Computed values

1. beta-ZrSi in Cmcm, +2.4% axial strain along [010] at fixed cross-section: PET-OMat-S (machine-learned potential) wavenumber of the lowest-lying optical phonon at the Brillouin zone centre (negative if imaginary) 146.1 cm^-1
2. AlO in Immm: DFT-r2SCAN wavenumber of the lowest-lying optical phonon at the Brillouin zone centre (negative if imaginary) 338.3 cm^-1, lattice thermal conductivity (κ_xx + κ_yy + κ_zz)/3 at 300 K 49.64 W/(m K), κ_l,avg (300 K, no isotope scattering) 49.67 W/(m K)
3. L12 Fe3Ga, +2% isotropic strain within the (001) plane: PET-OMat-S (machine-learned potential) wavenumber of the lowest-lying optical phonon at the Brillouin zone centre (negative if imaginary) 170.5 cm^-1
4. rhombohedral NaAuF6 in R-3m, at a pressure of 1.5 GPa: PET-OMat-S (machine-learned potential) wavenumber of the lowest-lying optical phonon at the Brillouin zone centre (negative if imaginary) -42.66 cm^-1
5. tetragonal VPd7 in I4/mmm: DFT-r2SCAN wavenumber of the lowest-lying optical phonon at the Brillouin zone centre (negative if imaginary) 102.4 cm^-1
6. trigonal HgZn7S6Se2 in P3m1: DFT-r2SCAN wavenumber of the lowest-lying optical phonon at the Brillouin zone centre (negative if imaginary) 22.35 cm^-1, lattice thermal conductivity (κ_xx + κ_yy + κ_zz)/3 at 300 K 4.222 W/(m K), κ_L perpendicular to c at 300 K 5.455 W/(m K), κ_l,avg (300 K, no isotope scattering) 4.401 W/(m K)
7. lonsdaleite Si, +1.5% isotropic strain within the (0001) plane: SCC-DFTB (tight binding) wavenumber of the lowest-lying optical phonon at the Brillouin zone centre (negative if imaginary) 126.5 cm^-1
8. monoclinic Bi2GaO4F in C2/m: DFT-PBEsol wavenumber of the lowest-lying optical phonon at the Brillouin zone centre (negative if imaginary) 46.97 cm^-1, one-third of the trace of the high-frequency dielectric tensor 6.126, static refractive index n(0) averaged over directions 2.475